Computed values

Calculations on LuPmO3 in Cm with r2SCAN yield a heat of formation of -3.75 eV/atom. With r²SCAN+rVV10, we obtain for PdBaCsS7 in Cm a heat of formation of -0.84 eV/atom. With PBEsol, we obtain for Ni9Fe3Li2P7 in P-6 a heat of formation of -0.66 eV/atom. With r²SCAN+rVV10, we obtain for lutetium oxyselenide (Lu2O2Se) in P-3m1 a heat of formation of -3.40 eV/atom. With r2SCAN, we obtain for Ag3La3As4 in C2/m a heat of formation of -1.07 eV/atom. Calculations on BeLaO in Cmcm with vdW-DF3-opt2 yield a heat of formation of -1.99 eV/atom. Calculations on rubidium dititanate (Rb2Ti2O5) in C2/c with r²SCAN+U yield a heat of formation of -2.80 eV/atom. With PBE, we obtain for Cu2Ir4B3 in Amm2 a heat of formation of -0.18 eV/atom. With r2SCAN, we obtain for Ag2XeF6 in Cmce a heat of formation of -1.07 eV/atom. Calculations on tetragonal triiron boride in I-4 with r2SCAN yield a heat of formation of -0.14 eV/atom. Calculations on Cu4Cs2ClF11 in P2/c with r2SCAN yield a heat of formation of -2.03 eV/atom. With r²SCAN+rVV10, we obtain for Ga5CuTe8 in P-42m a heat of formation of -0.36 eV/atom. With r2SCAN, we obtain for V2O4·H2O in Fmm2 a heat of formation of -1.96 eV/atom. Calculations on NpCo2Al in Fm-3m with r2SCAN yield a heat of formation of -0.20 eV/atom. With PBE, we obtain for gadolinium oxyselenide (Gd2O2Se) in P-3m1 a heat of formation of -3.06 eV/atom. With r²SCAN+rVV10, we obtain for SiNHCl7 in P1 a heat of formation of -0.71 eV/atom. With HSE06, we obtain for Tl3SeO4F in P-43m a heat of formation of -1.01 eV/atom. Calculations on potassium hexafluororhenate(IV) (K2ReF6) in P-3m1 with PBE yield a heat of formation of -2.49 eV/atom. Calculations on Pt4EuB in P6/mmm with r2SCAN yield a heat of formation of -0.76 eV/atom. Calculations on Mn2Mg5O8 in Immm with PBE+U yield a heat of formation of -2.60 eV/atom. In experiments on FeF3 (R-3c), the formation enthalpy is -1041.8 kJ/mol, or -2.6994 eV/atom (powder, 298.15 K, gas equilibrium measurements). With PBE, we obtain for pyr-iron(III) fluoride a heat of formation of -2.17 eV/atom. With r2SCAN, we obtain for tetragonal Rh2CuO4 a heat of formation of -0.85 eV/atom. Calculations on NaNiMn2O6 in C2/m with r²SCAN+U yield a heat of formation of -1.70 eV/atom. Calculations on ordered Mg0.5Zn0.5S in P3m1 with PBE yield a heat of formation of -1.11 eV/atom. With r²SCAN+rVV10, we obtain for NiMn2TiO6 in R3 a heat of formation of -2.27 eV/atom. When CdSe (P63mc) is measured, the formation enthalpy is -136 kJ/mol (hexagonal). Calculations on wurtzite CdSe in P63mc with HSEsol yield a heat of formation of -0.73 eV/atom. With r²SCAN+rVV10, we obtain for BeGeF4 in P2_1/m a heat of formation of -2.83 eV/atom. With r2SCAN, we obtain for UNi2H6 in P6/mmm a heat of formation of -0.30 eV/atom. Calculations on Ga4Au4Sr in I422 with r2SCAN yield a heat of formation of -0.43 eV/atom. When Ca2Pb (Pnma) is measured, the formation enthalpy is -215.6 kJ/mol. With r2SCAN, we obtain for Ca2Pb in Pnma a heat of formation of -0.72 eV/atom. Calculations on AlLaBaO4 in P4/mmm with r2SCAN yield a heat of formation of -3.31 eV/atom. With r2SCAN, we obtain for Os3W7B2C6 in P-6m2 (no spin) a heat of formation of -0.16 eV/atom.